Simulation summary

- TiMoSe₄ (Pmma, #51), ultrathin sheet, 2-layer stack: PBE+D3(BJ) mean NN distance 2.531 Å, distance between the outermost atomic planes 9.626 Å, mean interlayer d-spacing 6.277 Å
- (101̄0) α-Co surface (P6₃/mmc, #194), 8.5 Å thick: DFT-PBEsol net spin moment 1.67 μ_B/atom
- (112̄0) Cu₂InAlSe₄ surface (P3̄m1, #164), 3.9 Å thick: MACE-MPA-0 (machine-learned potential) surface energy per unit area 0.04 J/m2
- (001) rock-salt SnSe surface, 14.9 Å thick: DFT-PBEsol mean NN distance 2.840 Å, separation of the film's two opposite outermost atomic planes 11.73 Å, shortest interatomic distance d_min 2.798 Å